Q: What does TASK give for InGa2Al4N7 (R3m, #160)?
A: The calculated largest eigenvalue gap in the neighborhood of the Fermi level is 2.281 eV and the calculated gap between the highest occupied and lowest unoccupied levels is 2.281 eV.

Q: What does EAM (force field) give for Al3Pt2 (P-3m1, #164)?
A: The mean atomic volume is 16.4 Å³ per atom.

Q: What does LDA give for ScInW2O8 (P-3m1, #164)?
A: The single-crystal elastic constant C13 is 27.04 GPa, the single-crystal elastic constant C33 is 51.50 GPa, the single-crystal elastic constant C44 is 11.24 GPa and the Poisson's ratio (Voigt–Reuss–Hill average) is 0.338.

Task: estimate the LDA result for Bi3GaS3Te3 (Pm, #6).
Answer: calculated band gap 0.40 eV

Q: What does r2SCAN give for Bi(Ti) (5-fold site) in HfTi2GeO8 (Cm, #8) (1/6 substitution)?
A: The energy of substitution is 7.78 eV.

Q: What does r2SCAN give for the (10-10) surface of TiPdAl (P63/mmc) (11.5 Å film)?
A: The D(E) averaged from about 0.2 eV below to about 0.2 eV above E_F is 0.857 states/eV per atom.

Q: What does HSE06 give for Rb2NiSb2 (Cmcm, #63)?
A: The calculated band gap is 1.25 eV.

Task: estimate the r2SCAN result for Y3ScTe8 (C2).
Answer: average distance from Sc to its 8 nearest neighbors 3.122 Å and average distance from Y to its 8 nearest neighbors 3.188 Å